Computed values

Task: estimate the DFT (r2SCAN) result for a Zn atom (bonded to 4 O and 1 H; to 4 O without the defect; 2.12 Å from the defect) at interstitial H (charge -1; as H on metal; nearest metals In at 1.9 Å, Zn at 2.1 Å, Ga at 2.1 Å, Zn at 2.3 Å and In at 3.1 Å) in glassy InGaZnO₄ (remark: not checked against measurements; a learned potential made the glass; usually not the lowest form at this charge; without the cell's charged background, about 0.2 eV higher per unit of positive charge; with the core hole its sign may differ).
Answer: initial-state Zn 1s core-level binding energy shift relative to the Zn average in the defect-free film -0.32 eV and initial-state zinc 1s core-electron binding energy minus that of the same atom without the defect -0.06 eV